We ran optB88-vdW//r2SCAN+rVV10 on dichlorobis(cyclopentadienyl)hafnium adsorbed on a full inhibitor layer of bis(dimethylamino)dimethylsilane (bound by SiMe2(NMe2)2 → SiC4H12N* + C2H6N*; 1.3 per nm²) on bare tungsten(110) (1.48 nm² cell) (remark: not checked against measurements; the inhibitors move aside, over an unknown barrier) and found that its molecular ΔE_ads (negative for binding) is -0.53 eV.
We ran optB88-vdW//r2SCAN+rVV10 on bis(ethylcyclopentadienyl)ruthenium adsorbed on a full inhibitor layer of 1-hexyne (bound by BuCCH → C6H9* + ½ H2; 5.6 per nm²) on bare TiN(100) (1.78 nm² cell) (remark: not checked against measurements) and found that its molecular ΔE_ads (negative for binding) is -0.72 eV.
When MoF6 adsorbed on amorphous MoO3 slab with a surface OH density of 4.1 per nm², modeling the native oxide on molybdenum (1.46 nm² cell) is calculated with ωB97M-V//r2SCAN+rVV10 (remark: not checked against measurements; one patch of a glass that a learned potential made), the molecular ΔE_ads (negative for binding) is -0.24 eV.
When MoO2Cl2 adsorbed on a full inhibitor layer of trimethoxy(propyl)silane (bound by Si(nPr)(OMe)3 → SiC6H15O3* + ½ H2; 1.9 per nm²), less one molecule per cell, on bare ruthenium(0001) (1.57 nm² cell) is calculated with optB88-vdW//r2SCAN+rVV10 (remark: not checked against measurements), the molecular ΔE_ads (negative for binding) is -2.95 eV.
When H2 adsorbed on a full inhibitor layer of (dimethylamino)trimethylsilane (bound by SiMe3(NMe2) → SiC5H14N* + ½ H2; 2.0 per nm²) on bare Mo(110) (1.54 nm² cell) is calculated with optB88-vdW//r2SCAN+rVV10 (remark: r2SCAN+rVV10 missed its lab check on layers' densities and losses), the molecular ΔE_ads (negative for binding) is -0.05 eV.
When H2 adsorbed on a full inhibitor layer of bis(dimethylamino)dimethylsilane (bound by SiMe2(NMe2)2 + H* → SiC4H12N* + C2H7N; 2.0 per nm²) on amorphous TiO2 with 4.1 OH/nm² (1.46 nm² cell) is calculated with rev-vdW-DF2//r2SCAN+rVV10 (remark: r2SCAN+rVV10 missed its lab check on layers' densities and losses; one patch of a glass that a learned potential made), the molecular ΔE_ads (negative for binding) is -0.04 eV.
We ran optB88-vdW//r2SCAN+rVV10 on HfCl4 adsorbed on a full inhibitor layer of butylphosphonic acid (bound by BuPO3H2 + OH* → PC4H10O3* + H2O; 3.3 per nm²), less one molecule per cell, on amorphous HfO2 with 6.7 OH per nm² (1.19 nm² cell) (remark: not checked against measurements; includes a rearrangement of the surface; one patch of a glass that a learned potential made) and found that its molecular ΔE_ads (negative for binding) is -1.82 eV.
When MoO2Cl2 adsorbed on a full inhibitor layer of dichlorodimethylsilane (bound by SiMe2Cl2 + H* → SiC2H6Cl* + HCl; 2.6 per nm²) on amorphous Si3N4 with surface densities of 4.3 NH2 and 4.3 NH per nm² (1.16 nm² cell) is calculated with r2SCAN+rVV10 (remark: not checked against measurements; one patch of a glass that a learned potential made; the slab has a lower form), the molecular ΔE_ads (negative for binding) is -0.82 eV.
When MoO2Cl2 adsorbed on a full inhibitor layer of (3-aminopropyl)triethoxysilane (bound by APTES + H* → SiC7H18NO2* + C2H6O; 1.4 per nm²), less one molecule per cell, on amorphous SiO2 with 4.1 OH/nm² (1.45 nm² cell) is calculated with rev-vdW-DF2//r2SCAN+rVV10 (remark: not checked against measurements; one patch of a glass that a learned potential made; the slab has a lower form), the molecular ΔE_ads (negative for binding) is -0.93 eV.
When bis(tert-butylimido)bis(dimethylamido)molybdenum adsorbed on a full inhibitor layer of ethanol (bound by EtOH + OH* → C2H5O* + H2O; 5.4 per nm²) on amorphous Al2O3 with 7.2 OH/nm² (1.11 nm² cell) is calculated with rev-vdW-DF2//r2SCAN+rVV10 (remark: not checked against measurements; crowded by its periodic images; one patch of a glass that a learned potential made; the slab has a lower form), the molecular ΔE_ads (negative for binding) is -0.78 eV.
We ran optB88-vdW//r2SCAN+rVV10 on HfCl4 adsorbed on a full inhibitor layer of trimethoxy(propyl)silane (bound by Si(nPr)(OMe)3 + H* → SiC5H13O2* + CH4O; 2.3 per nm²), less one molecule per cell, on hydroxylated m-ZrO2(-111) with 4.5 bridging OH/nm² (1.33 nm² cell) (remark: not checked against measurements) and found that its molecular ΔE_ads (negative for binding) is -3.04 eV.
When bis(ethylcyclopentadienyl)ruthenium adsorbed on a full inhibitor layer of acetylacetone (enol) (bound by Hacac → C5H7O2* + ½ H2; 2.7 per nm²) on bare Cu(111) (1.48 nm² cell) is calculated with optB88-vdW//r2SCAN+rVV10 (remark: not checked against measurements), the molecular ΔE_ads (negative for binding) is -0.89 eV.
When HfCl4 adsorbed on a full inhibitor layer of butanethiol (bound by BuSH → C4H9S* + ½ H2; 5.4 per nm²) on bare platinum(111) (1.67 nm² cell) is calculated with optB88-vdW//r2SCAN+rVV10 (remark: not checked against measurements), the molecular ΔE_ads (negative for binding) is -0.50 eV.
When GeH4 adsorbed on Si(100)-(2×1):H with one H per dimer atom (1.18 nm² cell) is calculated with r2SCAN+rVV10 (remark: not checked against measurements), the molecular ΔE_ads (negative for binding) is -0.19 eV.
We ran r2SCAN+rVV10 on HfCl4 adsorbed on a full inhibitor layer of (dimethylamino)trimethylsilane (bound by SiMe3(NMe2) + H* → SiC3H9* + C2H7N; 2.8 per nm²), less one molecule per cell, on Cu2O(100) with a bridging OH density of 5.6 nm⁻², as a model of the native oxide on Cu (1.43 nm² cell) (remark: not checked against measurements; includes a rearrangement of the surface) and found that its molecular ΔE_ads (negative for binding) is -1.72 eV.
We ran optB88-vdW//r2SCAN+rVV10 on tricarbonyl(trimethylenemethane)ruthenium adsorbed on hydrogen-passivated Si0.5Ge0.5(100)-(2×1) surface with a single H on every dimer atom (1.22 nm² cell) (remark: not checked against measurements; one random arrangement of the alloy) and found that its molecular ΔE_ads (negative for binding) is -0.55 eV.
We ran HSE06-D3(BJ)//r2SCAN+rVV10 on HfCl4 adsorbed on wurtzite CoO(0001) with 5.7 bridging OH per nm² (a model of cobalt's native oxide) (1.40 nm² cell) (remark: not checked against measurements; includes a rearrangement of the surface) and found that its molecular ΔE_ads (negative for binding) is -3.31 eV.
We ran HSE06-D3(BJ)//r2SCAN+rVV10 on tetrakis(dimethylamido)hafnium adsorbed on a full inhibitor layer of butylphosphonic acid (bound by BuPO3H2 + OH* → PC4H10O3* + H2O; 4.7 per nm²) on amorphous Ta2O5 with 4.7 OH per nm² (1.27 nm² cell) (remark: not checked against measurements; one patch of a glass that a learned potential made; the slab has a lower form) and found that its molecular ΔE_ads (negative for binding) is -0.72 eV.